compound	space group	system	method	net μ_spin per cell [Bohr magnetons]	maximum atom-resolved spin moment [Bohr magnetons]
zinc hafnium nitride ZnHfN₂	I-42d	neutral N vacancy, 32-atom cell	r2SCAN	1	0.053
lanthanum chromium aluminum sulfide La₃CrAlS₇	P6₃	neutral S vacancy (site 3 of 3), 24-atom cell	r2SCAN	8	3.543